We ran r²SCAN on an ordered alloy with aluminum at a site fraction x = 1/6 on the gallium sublattice of GaN (P6₃mc) (wurtzite phase, neutral Ga₅AlN₆ cell with P31m symmetry, under uniaxial tensile stress in the [0001] direction) and found that its deformation energy ΔE at 1% strain in tension is 1.3 meV atom⁻¹, its deformation energy ΔE at 2.5% strain in tension is 7.9 meV atom⁻¹, its deformation energy ΔE at 5% strain in tension is 31.1 meV atom⁻¹, its deformation energy ΔE at 7.5% strain in tension is 68.3 meV atom⁻¹, its deformation energy ΔE at 10% strain in tension is 117.4 meV atom⁻¹ and its deformation energy ΔE at 12.5% strain in tension is 174.8 meV atom⁻¹.

We ran rev-vdW-DF2//r2SCAN+rVV10 on the reaction Hf(MeCp)2Me(OMe) → Hf(MeCp)2(OMe)* + Me* (opening one of the surface's Si-O bonds; Hf(MeCp)2Me(OMe) = methoxo(methyl)bis(methylcyclopentadienyl)hafnium) on amorphous SiO₂ surface with a Si-CH₃ density of 4.1 nm⁻² (supercell area of 1.45 nm²) (remark: r2SCAN+rVV10 missed its lab check on barriers; a lower path may exist; may include the release of crowding strain; one patch of a glass that a learned potential made; the slab may have a lower form) and found that its activation barrier relative to the adsorbed state is 2.05 eV and its ΔETS (vs. separated reactants) is 1.39 eV.

We ran r2SCAN+rVV10 on a free-standing (011) slab of polar orthorhombic (Pca21) Hf₀.₅Zr₀.₅O₂ with 8 cation layers (polar along c, Hf and Zr ordered in alternate layers, positive face with 2 adsorbed H₂O minus 1 H⁺, negative face with 2 adsorbed H₂O plus 1 H⁺, all per 37 Å²) (remark: not checked against measurements; sensitive to the arrangement of H; the k-mesh can miss a band edge) and found that its Eea relative to the bulk conduction-band edge (positively polarised face) is 2.89 eV and its electron affinity from the bulk CBM at the negative polar surface is 1.52 eV.

When the surface step CH₃N(C)CHCN(CH₂)CH₃* + O* → CH₃N(C)CHCN(CH)CH₃* + OH* on the (0001) face of cobalt is calculated with rev-vdW-DF2 (remark: not checked against measurements), the reaction energy for separately adsorbed reactants and products is 0.13 eV.

We ran PBEsol + Landauer transport on the bcc Mo(110) / bcc W(110) junction (the lowest in energy of 3 small samples, listed from the bottom up, strained by up to 0.3%, close-packed rows parallel, with about 50% of the atoms exchanged at random between the two interfacial planes) (remark: the same calculation in r2SCAN missed its lab check on sharp joins of pure metals; the mixing is imposed, and needn't be stable) and found that its resistance-area product is 0.247 fΩ m², its average electron reflection coefficient, incident from the bottom Mo is 31.6 %, its mean reflection coefficient for electrons arriving from the top W layer is 8.37 % and its Landauer conductance per unit area is 0.8094 ×10¹⁵ S/m².

We ran r2SCAN on HSE06 geometries on a nearest-neighbor V_Si–B_Ge pair in zinc-blende SiGe (F4̄3m) (an ordered alloy, charge -1, spin 1, about C3v symmetry, nucleus: Si with 4 Ge at 2.40 to 2.41 Å, 6.17 Å from the atom with the most spin, mean of 3 alike) (remark: the ground state is unsure; the isotropic part lacks core polarization) and found that its Si-29 contact hyperfine constant is -5.60 MHz and its silicon-29 dipolar hyperfine coupling constant (A∥ − A_iso)/2 is -0.69 MHz.

When PdTl₂ (I4/mcm) (cell and coordinates from the r²SCAN meta-GGA) is calculated with r2SCAN with spin–orbit coupling, the ρλ along the a axis at constant λ is 15.2 ×10⁻¹⁶ Ω m², the ρλ along the c axis at constant λ is 18.7 ×10⁻¹⁶ Ω m² and the ρ0λ from the directionally averaged conductivity in the constant-mean-free-path approximation is 16.2 ×10⁻¹⁶ Ω m².

We ran transition-state theory on ωB97M-V//r2SCAN+rVV10 on 3-hexyne adsorbed on amorphous Ta₂O₅ film surface with an areal OH density of 4.7/nm² (1.27 nm² slab cell, gas phase at 10 Pa) (remark: not checked against measurements; one patch of a glass that a learned potential made; the slab has a lower form) and found that its base-10 logarithm of the equilibrium fractional coverage of the intact adsorbate at 250 °C, without reactions is -4.2.

We ran r2SCAN+rVV10 on the etch step *MoO2 + *Cl → MoO2Cl(g) (the Mo is an adatom, and takes Cl from the terrace) on Mo(110) with 3.6 Cl per nm² on its terrace (1.12 nm² cell) (remark: the open-shell product is less sure) and found that its ZPE correction to ΔEr to the separated products is -0.02 eV.

We ran r²SCAN on the V_Hf defect in zircon-type HfSiO₄ (ground-state configuration in each charge state) (remark: a doubtful state; not checked against measurements) and found that its relaxation volume ΔV_rel of the -4 charge state, Fermi energy at the valence band edge is 13.1 Å³, its relaxation volume of the defect with charge -4, electron chemical potential at the CBM is -2.8 Å³, its ∂E^f/∂ε_biax, (001) plane, tensile ε > 0, q = -4, EF = VBM is -175 meV/% and its rate of change of formation energy with axial tensile strain, stress applied along [100] only, charge -4, electron chemical potential at the valence band maximum is -83 meV/%.

When ZrCl₄ precursor or reactant on a fluorinated monoclinic HfO₂(1̄11) surface with 18.3 fluorine atoms per nm² (not dissociated, surface concentration 0.76E14 cm-2) is calculated with r2SCAN+rVV10 (remark: not checked against measurements; partly dissociated, with a bond stretched by over 18%; the surface is metastable, as it has a lower form), the adsorption energy (negative if bound) is -0.94 eV.

When SiH2(NMe2)2 adsorbed on bare Ge(100), with buckled dimers (p(2×2)) (not dissociated, surface concentration 0.78E14 cm-2) is calculated with r2SCAN+rVV10, the Q_Bader(adsorbate), net is 0.17 e and the vacuum energy level shift on adsorption is -1.37 eV.

When an In atom (bonded to 5 O; to 6 O without the defect; 2.63 Å from the defect) at an O vacancy holding one H (charge +1; as H on metal; the missing O was bonded to 4 In; nearest metals In at 2.2 Å, In at 2.2 Å, In at 2.4 Å, In at 2.6 Å and In at 3.6 Å) in amorphous form of In₂O₃ is calculated with LAK on r2SCAN geometries (remark: such values missed their lab check, which had only other elements; a learned potential made the glass; includes a lasting rearrangement of the glass), the ¹¹⁵In nuclear quadrupole coupling constant (C_Q) is 192 MHz.

When gaseous Cu(NHMe)⁻ (doublet, anion of: (methylamido)copper) is calculated with ωB97X-D3(BJ), the Cu–N distance is 1.903 angstrom.

We ran RPBE//rev-vdW-DF2 on dissociation of adsorbed cyclo[CH(CH₂CH₃)CH₂CH₂CH₂CH₂] into cyclo[C(CH₂CH₃)CH₂CH₂CH₂CH₂]* and H* on Rh(111) and found that its Ea,app (from the gas-phase reactant) is 1.74 eV.

When a Ga atom (in C2H6Ga; bonded to 2 C, and to F of the surface) of reacted GaMe3 (split into C2H6Ga (on F) and CH3 (on Al)) on amorphous Al₂O₃ with 7.2 F atoms/nm² (adsorbate coverage of 0.90 per nm²) is calculated with r2SCAN on r2SCAN+rVV10 geometries (remark: one small patch, and a learned potential made the glass; the surface is metastable, as it has a lower form; other products may be lower), the ground-state Bader charge of Ga is 1.40 e, the Bader charge of Ga with the core hole (hole charge included) is 1.70 e and the Bader electron gain ΔN of the adsorbate in response to core ionization (overestimates the transferred charge) is 0.14.